Calculated properties

## monoclinic Cu3 O2 Tl1 in P2, no. 3
r2SCAN results
remark: without LO-TO splitting
ω_max(Γ): 732 1/cm

## orthorhombic Mn1 Pt2 in Immm, no. 71
r2SCAN results
remark: not the ground state; without LO-TO splitting
ω_max(Γ): 211 1/cm

## orthorhombic Ac1 Br2 I1 in Cmcm, no. 63
r2SCAN results
remark: without LO-TO splitting
ω_max(Γ): 145 1/cm

## tetragonal C1 Fe2 Ga2 Y1 in P4/mmm, no. 123
HSE06 results
remark: without LO-TO splitting
ω_max(Γ): 557 1/cm